Simulation summary

At the HSE06 on r2SCAN geometries level, an O atom (bonded to 3 In and 1 Zn; 3.19 Å from the defect) at an O vacancy with one H 3.3 Å away (charge -1; as H on metal; the missing O was bonded to 3 In and 1 Zn; the metals nearest to the vacant site are In at 1.7 Å, In at 2.1 Å, In at 2.5 Å, In at 2.7 Å and Zn at 3.7 Å) in a-In–Ga–Zn–O with cation ratio In:Ga:Zn = 3:1:2 (remark: such values missed their lab check; a learned potential made the glass; it may ionize in a larger cell; metals trap two of the electrons, and in HSE06 such forms are almost never as stable as charge +1) shows a ¹⁷O quadrupole coupling constant (C_Q) of 2.44 MHz.

At the RPBE//r2SCAN+rVV10 level, the removal of one surface atom as TaO2(g) on initially bare Ta(110), after adsorbing 26.1 O per nm² (0.92 nm² cell) (remark: not checked against measurements; a rebuilt layer, which a real surface needn't reach; an upper bound) shows a removal energy of the most easily removed site found, with surface species providing any ligands of 4.91 eV.

At the RPBE//rev-vdW-DF2 level, the splitting of CH₃NC(CH₂)N* into CH₂CN* and CH₃N* on the NiAl(100) surface with aluminum as the outermost layer (remark: not checked against measurements) shows an energy change of the surface reaction, each species adsorbed on its own of 0.24 eV.

According to transition-state theory with Eckart tunneling on r2SCAN-D4//ωB97X-D3(BJ), the gas-phase protolysis SiH2IOH + H2O → SiH2(OH)2 + HI (remark: the same calculation in ωB97M-V missed its lab check on rates) has a log10 of the high-pressure-limit rate constant (cm³ molecule⁻¹ s⁻¹) at 100 °C of -19.9, a log10 of the high-pressure-limit rate constant (cm³ molecule⁻¹ s⁻¹) at 200 °C of -18.6, a log10 of the high-pressure-limit rate constant (cm³ molecule⁻¹ s⁻¹) at 300 °C of -17.8 and a log10 of the high-pressure-limit rate constant (cm³ molecule⁻¹ s⁻¹) at 400 °C of -17.1.